Simulation summary

Compound	System	Method	Remark	Adsorption energy of the reacted state relative to the gas-phase molecule (negative if exothermic) [eV]
NO on Si(111) terminated by one CH3 group per surface Si atom	coverage 0.87 per nm², reacted: split into N (on Si) and O (on Si), 1 N-O bond opened	r²SCAN+rVV10	not checked against measurements; other products may be lower	-4.29
atomic H adsorbed on amorphous SiO2 with 4.1 Si-CH3 per nm²	coverage 0.69 per nm², reacted: CH4 (with CH3 from the surface, unbound)	HSE06-D3//r²SCAN+rVV10	not checked against measurements; one small patch, and a learned potential made the glass; other products may be lower	-0.75